Computed values

compound, symmetry, theory, result
TiHf2CN2, I4mm, PET-OMAD-S (machine-learned potential), ΔE_f -1.6 eV atom⁻¹
monoclinic ordered Sr₀.₅Ca₀.₅O₂, #12, PBEsol, computed electronic band gap 2.2 eV